DFT results

Task: estimate the HSE06 result for W on In's site next to interstitial O in bixbyite In2O3 (space group Ia-3) (in its lowest form at each charge) (remark: an unsure charge correction; not checked against measurements).
Answer: dε(+3/+1)/dP, referenced to the VBM -19 meV/GPa and d[EC − ε(+3/+1)]/dP 56 meV/GPa

Task: estimate the DD-r2SCAN result for the (Mg_Al + N_O) complex in rhombohedral LaAlO3 (space group R-3c) (energetically preferred configuration in each charge state) (remark: rough, as the host's stress is far from linear; not checked against measurements).
Answer: dε(+4/+3)/dP, referenced to the VBM -21 meV/GPa and d[EC − ε(+4/+3)]/dP 13 meV/GPa

Task: estimate the HSE06 result for S on O's site next to a vacancy of Si in α-quartz SiO2 (space group P3221) (in its lowest form at each charge) (remark: depends on the cell's size; energies and stresses disagree on it; not checked against measurements).
Answer: dε(0/-2)/dP, referenced to the VBM 60 meV/GPa and d[EC − ε(0/-2)]/dP 45 meV/GPa